Simulation summary

With optB88-vdW//rev-vdW-DF2, we obtain for the reaction CH3OH* → CH2OH* + H* on Mo(110) precovered with 10.7 F per nm² (1.12 nm² cell) (remark: the same calculation in rev-vdW-DF2 missed its lab check on clean surfaces' barriers; the layer rearranges into a higher form than its reference, and a lower one may exist; the layer has a lower arrangement that the search missed; the barrier may be too high, as the path starts above the reactants' lowest state; counts from the reactant's rearranged layer; the top may be too high, as its layer is in a higher form than the reactant's) a reverse activation barrier from the separately adsorbed products of 1.17 eV.